Calculated properties

Compound & Space group & System & expt. & Theory & Calculated band gap [eV] \\
\hline
rutile-type ZrO$_{2}$ & - & - & ZrO2 (phase not stated): band gap = 5.8 eV (gate oxide) & DD-r2SCANH & 5.88 \\
CdClI & C2/m & - & - & HSE06 & 3.40 \\
Sn4Ge4SeSTe6 & P-1 & +1.2% biaxial strain in the (001) plane & - & HSE06 & 0.44 \\
SnMgAs$_{2}$O$_{8}$ & C2/m & lattice parameters set to MgSnP$_{2}$O$_{8}$ values & - & r2SCAN-L & 2.14 \\
D024 Pt$_{3}$Ti & - & biaxial ε$_{∥}$ = +2%, (0001) plane & - & HSE06 & 0.00 \\
AuNiAg$_{2}$ & P4/mmm & - & - & HISS+SOC & 0.00 \\
Fe$_{7}$Pd$_{3}$ & C2/m & collinear AFM, moments changing sign from one (010) plane to the next & - & HSE06 & 0.00 \\
modified spinel Zn$_{2}$SiO$_{4}$ & - & - & Zn2SiO4 (willemite, R-3): band gap = 5.4 eV & LDA & 2.26 \\
AlY$_{3}$O$_{6}$ & R3 & P = 9 GPa & - & mBJ & 6.26 \\
In$_{2}$Na$_{2}$S$_{3}$Te & C2 & lattice parameters set to Ag$_{2}$In$_{2}$S$_{3}$Te values & - & PBEsol & 1.81 \\
fluorite-type PtSn2 & Fm-3m & +1.5% biaxial strain in the (111) plane & - & LDA+SOC & 0.00 \\
GaMn$_{2}$VO$_{6}$ & R3 & biaxial ε$_{∥}$ = +1.6%, (0001) plane & - & r2SCAN & 0.00 \\
Tl$_{2}$GeI$_{4}$ & I4/mmm & lattice parameters set to Cs$_{2}$GeI$_{4}$ values & - & evGW0@r2SCAN & 1.52 \\
Ba3SnO5 & P-43m & on the lattice of Ba3GeO5 & - & PBEsol+U & 1.39 \\
Hf$_{3}$SSe$_{5}$ & P31m & - & - & HSEsol & 1.18 \\
Rb$_{2}$TeO$_{2}$F$_{4}$ & I4/m & - & - & DD-r2SCANH & 8.49 \\